DFT (r2SCAN) run on W transport along the Σ9 (221) symmetric [1-10]-tilt grain boundary in face-centered cubic Rh (remark: this method missed its lab check) finished: migration barrier of the pair of substitutional W and a vacancy on Rh sites (along [1-10]) = 1.10 eV, migration barrier of the pair of substitutional W and a vacancy on Rh sites (along [11-4]) = 1.20 eV, migration barrier of the W interstitial or interstitialcy (along [1-10]) = 1.05 eV, migration barrier of the W interstitial or interstitialcy (along [11-4]) = 1.48 eV